Relaxed structures from a DFT study of the reaction N-SiH2(NHtBu)* + NH2 → N-SiH(NHtBu)* + NH3 (hydrogen abstraction by a radical; following N-H* + SiH2(NHtBu)2 → N-SiH2(NHtBu)* + tBuNH2; the grafted Si is bonded to one NH of the surface) on β-Si3N4(0001) with 6.0 NH2 and 6.0 NH per nm²

They can include metastable forms, forms that only their symmetry keeps from distorting, and reference structures, such as a clean host or a free molecule. Many lattices were held, and may come from another functional. Learned potentials proposed many of the starting structures, and made any amorphous part.

A slab (4 C, 58 H, 71 N and 46 Si atoms, net moment 1 μB), relaxed in r2SCAN+rVV10 with the first 60 atoms held:
179
Lattice="13.1581 0 0 -6.5791 11.3953 0 0 0 27.5" pbc="T T F"
H 10.907 0.976 6
H 6.859 1.361 6
H 1.971 1.461 6
H 4.328 4.775 6
H 0.28 5.159 6
H 8.55 5.26 6
H -2.251 8.573 6
H 6.859 8.958 6
H 1.971 9.058 6
H 4.546 1.866 6.36
H -0.657 2.727 6.36
H 9.268 3.005 6.359
H -2.033 5.664 6.36
H 5.922 6.525 6.36
H 2.69 6.803 6.359
H 4.546 9.463 6.36
H -0.657 10.323 6.36
H -3.89 10.602 6.359
N 8.772 0 7.197
Si 10.487 0.212 7.197
Si 7.731 1.378 7.197
Si 1.52 2.207 7.197
N -0.203 2.392 7.197
N 4.609 2.426 7.197
N 8.752 2.779 7.197
N 2.193 3.798 7.197
Si 3.908 4.011 7.197
Si 1.152 5.177 7.197
Si 8.099 6.006 7.197
N -1.97 6.225 7.197
N 6.376 6.19 7.197
N 2.173 6.577 7.197
N -4.386 7.597 7.197
Si -2.672 7.809 7.197
Si 7.731 8.975 7.197
Si 1.52 9.804 7.197
N -0.203 9.989 7.197
N 4.609 10.023 7.197
N -4.406 10.375 7.197
N 4.386 0 8.649
N 10.985 1.02 8.649
N 1.97 1.372 8.649
N 6.782 1.406 8.649
Si 5.059 1.591 8.649
Si -1.152 2.42 8.649
Si 9.251 3.586 8.649
N -2.193 3.798 8.649
N 4.406 4.818 8.649
N 0.203 5.205 8.649
N 8.549 5.171 8.649
Si -1.52 5.39 8.649
Si 5.427 6.218 8.649
Si 2.672 7.384 8.649
N 4.386 7.597 8.649
N -2.173 8.617 8.649
N 1.97 8.969 8.649
N 6.782 9.003 8.649
Si 5.059 9.188 8.649
Si -1.152 10.017 8.649
Si -3.908 11.183 8.649
N 8.772 -0.001 10.134
Si 10.493 0.2 10.102
Si 7.738 1.39 10.102
Si 1.506 2.208 10.102
N -0.218 2.392 10.092
N 4.618 2.413 10.094
N 8.759 2.792 10.094
N 2.193 3.799 10.131
Si 3.914 3.998 10.102
Si 1.159 5.189 10.1
Si 8.085 6.007 10.102
N -1.963 6.212 10.093
N 6.36 6.191 10.094
N 2.182 6.591 10.096
N -4.387 7.597 10.131
Si -2.666 7.798 10.101
Si 7.738 8.988 10.103
Si 1.506 9.804 10.103
N -0.219 9.988 10.093
N 4.617 10.009 10.095
N -4.4 10.389 10.095
N 4.386 0 11.645
N 10.992 1.003 11.553
N 1.953 1.375 11.555
N 6.796 1.418 11.556
Si 5.077 1.586 11.556
Si -1.163 2.41 11.553
Si 9.244 3.601 11.557
N 10.964 3.798 11.644
N 4.411 4.802 11.554
N 0.214 5.22 11.552
N 8.53 5.175 11.555
Si -1.506 5.385 11.554
Si 5.417 6.207 11.557
Si 2.666 7.4 11.558
N -2.17 8.601 11.554
N 1.952 8.973 11.558
N 6.795 9.018 11.557
Si 5.075 9.185 11.556
Si -1.164 10.006 11.553
Si -3.912 11.198 11.556
N 4.385 7.598 11.654
N -0.153 2.428 12.931
N 4.563 2.451 12.936
N 8.751 2.724 12.938
N 6.424 6.22 12.937
N -2.021 6.252 12.932
N 2.174 6.519 12.943
N -0.155 10.022 12.93
N 4.563 10.057 12.936
N -4.404 10.324 12.941
Si 10.48 0.238 13.021
Si 7.721 1.363 13.022
Si 1.539 2.209 13.016
Si 3.9 4.023 13.015
Si 1.139 5.155 13.015
Si 8.119 6.009 13.019
Si -2.682 7.825 13.018
Si 7.722 8.962 13.021
Si 1.536 9.81 13.021
N 8.776 0.001 13.193
N 2.195 3.799 13.18
N -4.387 7.6 13.181
H 4.152 1.819 13.624
H 9.512 2.671 13.619
H -0.488 3.118 13.605
H -2.437 5.618 13.617
H 2.954 6.437 13.6
H 6.087 6.902 13.618
H 4.193 9.419 13.638
H -3.648 10.28 13.625
H -0.502 10.689 13.62
N 10.923 1.165 14.407
N 6.717 1.292 14.428
N 2.098 1.381 14.427
N 4.345 4.932 14.414
N 0.123 5.071 14.408
N 8.683 5.178 14.423
H 1.755 7.979 14.424
N -2.219 8.72 14.426
N 6.719 8.89 14.429
H 11.905 1.389 14.508
H 5.326 5.138 14.546
H -1.223 8.858 14.55
N 1.998 8.967 14.451
H 1.781 0.431 14.565
H 6.067 2.053 14.573
H 8.382 4.223 14.564
H -0.539 5.822 14.551
H 6.071 9.649 14.589
H 10.535 0.819 15.275
H 7.218 1.057 15.277
H 2.024 1.924 15.278
H 3.904 4.638 15.276
H 0.601 4.834 15.266
H 8.652 5.714 15.279
H -2.63 8.377 15.286
H 7.211 8.644 15.279
H 4.325 7.509 15.933
H 2.212 6.155 16.022
Si 2.376 9.627 15.991
H 3.771 10.148 15.975
H -0.986 10.48 16.191
H 1.497 10.791 16.32
C 4.372 7.458 17.027
N -0.633 10.016 17.038
C 2.273 6.11 17.113
H 4.961 6.574 17.288
N 2.203 8.557 17.312
H 2.806 5.196 17.399
H 4.899 8.344 17.392
H 1.255 6.047 17.511
C 2.982 7.36 17.648
H 1.257 8.52 17.674
H -0.502 10.796 17.694
C 3.101 7.267 19.171
H 3.651 6.369 19.47
H 2.108 7.225 19.63
H 3.618 8.145 19.564

A slab (4 C, 58 H, 71 N and 46 Si atoms, net moment 1 μB), relaxed in r2SCAN+rVV10 with the first 60 atoms held:
179
Lattice="13.1581 0 0 -6.5791 11.3953 0 0 0 27.5" pbc="T T F"
H 10.907 0.976 6
H 6.859 1.361 6
H 1.971 1.461 6
H 4.328 4.775 6
H 0.28 5.159 6
H 8.55 5.26 6
H -2.251 8.573 6
H 6.859 8.958 6
H 1.971 9.058 6
H 4.546 1.866 6.36
H -0.657 2.727 6.36
H 9.268 3.005 6.359
H -2.033 5.664 6.36
H 5.922 6.525 6.36
H 2.69 6.803 6.359
H 4.546 9.463 6.36
H -0.657 10.323 6.36
H -3.89 10.602 6.359
N 8.772 0 7.197
Si 10.487 0.212 7.197
Si 7.731 1.378 7.197
Si 1.52 2.207 7.197
N -0.203 2.392 7.197
N 4.609 2.426 7.197
N 8.752 2.779 7.197
N 2.193 3.798 7.197
Si 3.908 4.011 7.197
Si 1.152 5.177 7.197
Si 8.099 6.006 7.197
N -1.97 6.225 7.197
N 6.376 6.19 7.197
N 2.173 6.577 7.197
N -4.386 7.597 7.197
Si -2.672 7.809 7.197
Si 7.731 8.975 7.197
Si 1.52 9.804 7.197
N -0.203 9.989 7.197
N 4.609 10.023 7.197
N -4.406 10.375 7.197
N 4.386 0 8.649
N 10.985 1.02 8.649
N 1.97 1.372 8.649
N 6.782 1.406 8.649
Si 5.059 1.591 8.649
Si -1.152 2.42 8.649
Si 9.251 3.586 8.649
N -2.193 3.798 8.649
N 4.406 4.818 8.649
N 0.203 5.205 8.649
N 8.549 5.171 8.649
Si -1.52 5.39 8.649
Si 5.427 6.218 8.649
Si 2.672 7.384 8.649
N 4.386 7.597 8.649
N -2.173 8.617 8.649
N 1.97 8.969 8.649
N 6.782 9.003 8.649
Si 5.059 9.188 8.649
Si -1.152 10.017 8.649
Si -3.908 11.183 8.649
N 8.772 0 10.133
Si 10.493 0.2 10.103
Si 7.739 1.392 10.102
Si 1.505 2.209 10.101
N -0.219 2.392 10.095
N 4.617 2.414 10.094
N 8.761 2.793 10.095
N 2.193 3.799 10.133
Si 3.914 3.999 10.101
Si 1.159 5.189 10.102
Si 8.086 6.008 10.102
N -1.962 6.211 10.094
N 6.36 6.191 10.094
N 2.183 6.59 10.096
N -4.387 7.598 10.13
Si -2.665 7.797 10.102
Si 7.737 8.988 10.102
Si 1.505 9.805 10.101
N -0.218 9.988 10.091
N 4.616 10.009 10.097
N -4.401 10.391 10.094
Si -1.169 10.005 11.548
N 4.384 0.001 11.64
N 10.993 1 11.558
N 1.952 1.377 11.556
N 6.795 1.425 11.554
Si 5.077 1.585 11.553
Si -1.163 2.409 11.557
Si 9.246 3.604 11.557
N -2.192 3.799 11.648
N 4.413 4.801 11.555
N 0.217 5.221 11.557
N 8.534 5.178 11.555
Si -1.505 5.387 11.556
Si 5.421 6.206 11.558
Si 2.671 7.399 11.556
N -2.167 8.598 11.552
N 1.953 8.971 11.557
N 6.795 9.021 11.558
Si 5.075 9.184 11.558
Si -3.913 11.2 11.553
N 4.389 7.596 11.654
N -0.156 2.423 12.938
N 4.561 2.447 12.934
N 8.75 2.73 12.938
N 6.429 6.224 12.937
N -2.013 6.254 12.936
N 2.186 6.518 12.944
N -0.157 10.034 12.918
N 4.553 10.049 12.94
N -4.402 10.328 12.937
Si 10.475 0.233 13.024
Si 7.719 1.37 13.021
Si 1.537 2.21 13.017
Si 3.901 4.019 13.015
Si 1.143 5.158 13.02
Si 8.125 6.013 13.02
Si -2.674 7.828 13.025
Si 7.729 8.964 13.018
Si 1.53 9.823 13.006
N 8.771 0.006 13.177
N 2.196 3.798 13.184
N -4.38 7.604 13.179
H 4.151 1.815 13.622
H 9.504 2.687 13.626
H -0.496 3.105 13.619
H -2.424 5.624 13.625
H 2.969 6.421 13.595
H 6.094 6.908 13.618
H 4.186 9.417 13.648
H -3.634 10.27 13.608
H -0.506 10.694 13.613
H 1.743 7.963 14.342
N 10.912 1.135 14.427
N 6.723 1.291 14.426
N 2.089 1.37 14.433
N 4.353 4.926 14.412
N 0.141 5.094 14.425
N 8.687 5.183 14.425
N -2.218 8.73 14.409
N 6.729 8.901 14.426
N 1.963 8.957 14.448
H 1.74 0.424 14.545
H 5.335 5.142 14.524
H 11.891 1.348 14.561
H 6.062 2.036 14.593
H 8.374 4.234 14.574
H -0.524 5.844 14.559
H -1.247 8.947 14.576
H 6.078 9.665 14.559
H 10.478 0.802 15.279
H 7.195 1.003 15.274
H 1.948 1.904 15.282
H 3.943 4.602 15.278
H 0.632 4.881 15.283
H 8.671 5.725 15.278
H -2.747 8.651 15.265
H 7.235 8.706 15.281
H 4.048 7.587 15.541
H 3.822 0.165 15.713
Si 1.772 9.557 16.046
H 2.687 10.736 16.195
H 2.449 5.836 16.404
H -1.5 10.771 16.372
N -2.466 11.043 16.541
C 4.324 7.821 16.572
H 4.603 8.879 16.625
H 5.207 7.227 16.819
N 2.022 8.35 17.234
H 4.139 0.32 17.302
C 2.789 6.037 17.424
C 3.194 7.509 17.546
H 3.629 5.374 17.658
H 1.283 8.235 17.914
H 1.97 5.805 18.112
C 3.656 7.803 18.976
H 3.955 8.85 19.069
H 4.505 7.171 19.252
H 2.848 7.613 19.69

A slab (4 C, 55 H, 70 N and 46 Si atoms, net moment 1 μB), relaxed in r2SCAN+rVV10 with the first 60 atoms held:
175
Lattice="13.1581 0 0 -6.5791 11.3953 0 0 0 27.5" pbc="T T F"
H 10.907 0.976 6
H 6.859 1.361 6
H 1.971 1.461 6
H 4.328 4.775 6
H 0.28 5.159 6
H 8.55 5.26 6
H -2.251 8.573 6
H 6.859 8.958 6
H 1.971 9.058 6
H 4.546 1.866 6.36
H -0.657 2.727 6.36
H 9.269 3.005 6.359
H -2.033 5.664 6.36
H 5.922 6.525 6.36
H 2.689 6.803 6.359
H 4.546 9.463 6.36
H -0.657 10.323 6.36
H -3.89 10.602 6.359
N 8.772 0 7.197
Si 10.487 0.212 7.197
Si 7.731 1.379 7.197
Si 1.52 2.207 7.197
N -0.203 2.392 7.197
N 4.609 2.426 7.197
N 8.752 2.779 7.197
N 2.193 3.798 7.197
Si 3.908 4.011 7.197
Si 1.152 5.177 7.197
Si 8.099 6.006 7.197
N -1.97 6.225 7.197
N 6.376 6.191 7.197
N 2.173 6.577 7.197
N -4.386 7.597 7.197
Si -2.672 7.809 7.197
Si 7.731 8.975 7.197
Si 1.52 9.804 7.197
N -0.203 9.989 7.197
N 4.609 10.023 7.197
N -4.406 10.375 7.197
N 4.386 0 8.649
N 10.985 1.02 8.649
N 1.97 1.372 8.649
N 6.783 1.406 8.649
Si 5.059 1.591 8.649
Si -1.152 2.42 8.649
Si 9.251 3.586 8.649
N -2.193 3.799 8.649
N 4.406 4.818 8.649
N 0.203 5.205 8.649
N 8.549 5.171 8.649
Si -1.52 5.389 8.649
Si 5.427 6.218 8.649
Si 2.672 7.384 8.649
N 4.386 7.597 8.649
N -2.173 8.617 8.649
N 1.97 8.969 8.649
N 6.782 9.003 8.649
Si 5.059 9.188 8.649
Si -1.152 10.017 8.649
Si -3.908 11.183 8.649
Si 10.492 0.2 10.1
Si 7.739 1.389 10.102
Si 1.506 2.208 10.101
N -0.218 2.393 10.092
N 4.619 2.413 10.095
N 8.76 2.792 10.094
N 2.193 3.799 10.131
Si 3.914 3.998 10.101
Si 1.159 5.189 10.1
Si 8.085 6.007 10.101
N -1.962 6.212 10.093
N 6.36 6.191 10.094
N 2.182 6.59 10.096
N -4.386 7.597 10.131
Si -2.665 7.798 10.101
Si 7.739 8.987 10.101
Si 1.505 9.803 10.102
N -0.219 9.987 10.094
N 4.617 10.01 10.094
N -4.399 10.389 10.094
N 2.193 11.393 10.132
N 10.989 1.005 11.55
N 4.387 0 11.646
N 1.956 1.376 11.553
N 6.797 1.417 11.556
Si 5.079 1.586 11.557
Si -1.162 2.409 11.553
Si 9.244 3.6 11.557
N 10.964 3.798 11.648
N 4.411 4.802 11.555
N 0.214 5.223 11.554
N 8.53 5.175 11.555
Si -1.507 5.386 11.556
Si 5.417 6.207 11.556
Si 2.668 7.398 11.558
N -2.168 8.601 11.555
N 1.949 8.969 11.558
N 6.795 9.016 11.554
Si 5.076 9.186 11.554
Si -1.163 10.006 11.555
Si -3.91 11.199 11.555
N 4.386 7.598 11.652
N -0.152 2.421 12.93
N 4.573 2.453 12.94
N 8.746 2.729 12.94
N 6.421 6.22 12.939
N -2.025 6.251 12.937
N 2.183 6.515 12.949
N -0.158 10.019 12.936
N 4.568 10.061 12.933
N -4.406 10.324 12.937
Si 10.478 0.239 13.017
Si 7.719 1.365 13.026
Si 1.541 2.206 13.016
Si 3.903 4.02 13.017
Si 1.142 5.151 13.014
Si 8.115 6.008 13.018
Si -2.685 7.827 13.017
Si 7.722 8.963 13.018
Si 1.534 9.814 13.015
N 8.775 0.002 13.18
N 2.198 3.796 13.179
N 8.769 7.598 13.18
H 4.168 1.819 13.63
H 9.506 2.676 13.621
H -0.487 3.107 13.609
H -2.464 5.618 13.608
H 2.976 6.403 13.588
H 6.084 6.905 13.617
H 4.205 9.425 13.64
H -3.648 10.276 13.62
H -0.496 10.7 13.618
N 10.914 1.163 14.406
N 6.732 1.268 14.433
N 2.101 1.378 14.424
N 4.335 4.935 14.42
N 0.12 5.061 14.401
N 8.68 5.177 14.423
H 1.913 7.954 14.361
N -2.244 8.734 14.42
N 6.72 8.894 14.426
N 2.033 8.964 14.434
H 11.895 1.374 14.529
H 5.315 5.149 14.549
H -0.583 5.779 14.512
H -1.264 8.952 14.545
H 1.789 0.426 14.56
H 6.081 2.01 14.64
H 8.377 4.221 14.555
H 6.076 9.658 14.582
H 10.493 0.841 15.268
H 7.19 0.902 15.26
H 2.035 1.915 15.279
H 3.909 4.611 15.279
H 0.588 4.856 15.273
H 8.61 5.71 15.281
H -2.659 8.402 15.281
H 7.217 8.658 15.275
H 0.237 7.458 15.847
Si 2.344 9.638 15.981
H 3.729 10.217 16.086
H 2.158 5.889 16.451
C 0.092 7.662 16.91
H -0.284 8.685 17.016
N 2.399 8.425 17.202
H -0.67 6.973 17.285
C 1.92 6.055 17.505
C 1.39 7.483 17.693
H 1.187 5.31 17.834
H 3.175 8.517 17.846
H 2.838 5.91 18.083
C 1.128 7.745 19.178
H 0.734 8.754 19.322
H 0.409 7.027 19.584
H 2.055 7.653 19.755

A slab (4 C, 55 H, 70 N and 46 Si atoms, net moment 1 μB), relaxed in r2SCAN+rVV10 with the first 60 atoms held:
175
Lattice="13.1581 0 0 -6.5791 11.3953 0 0 0 27.5" pbc="T T F"
H 10.907 0.976 6
H 6.859 1.361 6
H 1.971 1.461 6
H 4.328 4.775 6
H 0.28 5.159 6
H 8.55 5.26 6
H -2.251 8.573 6
H 6.859 8.958 6
H 1.971 9.058 6
H 4.546 1.866 6.36
H -0.657 2.727 6.36
H 9.268 3.005 6.359
H -2.033 5.664 6.36
H 5.922 6.525 6.36
H 2.69 6.803 6.359
H 4.546 9.463 6.36
H -0.657 10.323 6.36
H -3.89 10.602 6.359
N 8.772 0 7.197
Si 10.487 0.212 7.197
Si 7.731 1.378 7.197
Si 1.52 2.207 7.197
N -0.203 2.392 7.197
N 4.609 2.426 7.197
N 8.752 2.779 7.197
N 2.193 3.798 7.197
Si 3.908 4.011 7.197
Si 1.152 5.177 7.197
Si 8.099 6.006 7.197
N -1.97 6.225 7.197
N 6.376 6.19 7.197
N 2.173 6.577 7.197
N -4.386 7.597 7.197
Si -2.672 7.809 7.197
Si 7.731 8.975 7.197
Si 1.52 9.804 7.197
N -0.203 9.989 7.197
N 4.609 10.023 7.197
N -4.406 10.375 7.197
N 4.386 0 8.649
N 10.985 1.02 8.649
N 1.97 1.372 8.649
N 6.782 1.406 8.649
Si 5.059 1.591 8.649
Si -1.152 2.42 8.649
Si 9.251 3.586 8.649
N -2.193 3.798 8.649
N 4.406 4.818 8.649
N 0.203 5.205 8.649
N 8.549 5.171 8.649
Si -1.52 5.39 8.649
Si 5.427 6.218 8.649
Si 2.672 7.384 8.649
N 4.386 7.597 8.649
N -2.173 8.617 8.649
N 1.97 8.969 8.649
N 6.782 9.003 8.649
Si 5.059 9.188 8.649
Si -1.152 10.017 8.649
Si -3.908 11.183 8.649
N 8.772 -0.001 10.132
Si 10.493 0.2 10.102
Si 7.738 1.391 10.102
Si 1.505 2.208 10.102
N -0.219 2.392 10.094
N 4.617 2.413 10.094
N 8.76 2.792 10.094
N 2.193 3.799 10.132
Si 3.914 3.998 10.1
Si 1.159 5.189 10.102
Si 8.086 6.007 10.102
N -1.962 6.212 10.094
N 6.361 6.191 10.094
N 2.182 6.59 10.095
N -4.387 7.598 10.132
Si -2.665 7.797 10.102
Si 7.738 8.988 10.102
Si 1.506 9.804 10.101
N -0.219 9.988 10.093
N 4.616 10.009 10.096
N -4.401 10.39 10.094
N 4.384 0.001 11.641
N 10.992 1.001 11.556
N 1.951 1.377 11.556
N 6.796 1.421 11.555
Si 5.077 1.585 11.554
Si -1.163 2.408 11.556
Si 9.245 3.602 11.557
N -2.193 3.799 11.647
N 4.412 4.801 11.553
N 0.216 5.222 11.556
N 8.532 5.176 11.555
Si -1.505 5.386 11.556
Si 5.419 6.206 11.555
Si 2.669 7.399 11.556
N -2.168 8.6 11.555
N 1.951 8.971 11.558
N 6.794 9.019 11.557
Si 5.075 9.184 11.557
Si -1.166 10.007 11.551
Si -3.913 11.2 11.555
N 4.387 7.596 11.651
N -0.155 2.425 12.935
N 4.562 2.447 12.934
N 8.75 2.727 12.938
N 6.425 6.223 12.936
N -2.017 6.253 12.936
N 2.184 6.518 12.944
N -0.161 10.024 12.929
N 4.555 10.05 12.939
N -4.404 10.325 12.938
Si 10.475 0.234 13.023
Si 7.719 1.367 13.024
Si 1.538 2.209 13.019
Si 3.901 4.018 13.012
Si 1.144 5.157 13.018
Si 8.12 6.009 13.018
Si -2.679 7.827 13.02
Si 7.727 8.963 13.018
Si 1.53 9.818 13.011
N 8.77 0.003 13.18
N 2.196 3.799 13.18
N -4.384 7.6 13.182
H 4.148 1.815 13.619
H 9.507 2.678 13.623
H -0.496 3.105 13.617
H -2.435 5.619 13.62
H 2.967 6.424 13.596
H 6.088 6.907 13.615
H 4.184 9.417 13.644
H -3.644 10.277 13.619
H -0.503 10.696 13.617
N 10.918 1.143 14.419
N 6.721 1.288 14.425
N 2.101 1.382 14.426
N 4.353 4.925 14.41
N 0.138 5.091 14.42
N 8.679 5.178 14.425
H 1.74 7.962 14.358
N -2.24 8.729 14.425
N 6.722 8.894 14.423
N 1.982 8.951 14.445
H 11.898 1.357 14.54
H 5.338 5.132 14.523
H 1.792 0.429 14.564
H 6.054 2.026 14.593
H 8.374 4.224 14.562
H -0.53 5.84 14.55
H -1.263 8.947 14.569
H 6.074 9.656 14.572
H 10.5 0.804 15.277
H 7.172 0.972 15.274
H 2.041 1.921 15.281
H 3.943 4.594 15.273
H 0.622 4.874 15.281
H 8.631 5.713 15.282
H -2.679 8.42 15.282
H 7.213 8.658 15.277
H 4.118 7.559 15.6
Si 1.892 9.566 16.049
H 2.926 10.644 16.176
H 2.428 5.834 16.343
C 4.369 7.734 16.65
H 4.698 8.772 16.761
H 5.212 7.082 16.899
N 2.069 8.338 17.233
C 2.733 5.99 17.382
H 3.535 5.285 17.628
C 3.189 7.44 17.568
H 1.298 8.234 17.878
H 1.877 5.77 18.03
C 3.599 7.672 19.025
H 3.93 8.704 19.165
H 4.412 7 19.32
H 2.754 7.491 19.697
